First-principles data

Calculations on orthorhombic SrGd$_{2}$O$_{4}$ (Pnma) with a test of r²SCAN's magnetic order (no splitting calculated) (remark: not an altermagnet) yield a HSE06 mean altermagnetic band splitting of 0.000 eV.
With a test of r²SCAN's magnetic order (no splitting calculated), we obtain for Sr2NiWO6 (I4/m) (remark: not an altermagnet) a HSE06 mean altermagnetic band splitting of 0.000 eV.
Calculations on α-bismuth ferrite with hybrid DFT (HSE06) yield a HSE06 mean altermagnetic band splitting of 0.051 eV.
Calculations on monoclinic Ni$_{4}$O(PO$_{4}$)$_{2}$ (P2$_{1}$/c) with a test of r²SCAN+U's magnetic order (no splitting calculated) (remark: not an altermagnet) yield a HSE06 mean altermagnetic band splitting of 0.000 eV.